DFT results

When a Ga atom (in C2H6Ga; bonded to 2 C, and to 2 N of the surface) of the adsorbed product of the step N-H* + GaMe3 → N-GaMe2* + CH4 on GaN (101̄0) face with all top gallium sites singly occupied by NH₂ and all top nitrogen sites singly occupied by hydrogen (θ = 1.01 nm⁻²) is calculated with r²SCAN+rVV10 (remark: the product may have lower forms), the shortest bond length Ga-C is 1.99 Å, the longest bond length Ga-C is 2.00 Å, the shortest bond length Ga-N (to the surface) is 2.00 Å, the longest bond length Ga-N (to the surface) is 2.03 Å and the height above the adsorbate-free surface's top heavy atom is 0.2 Å.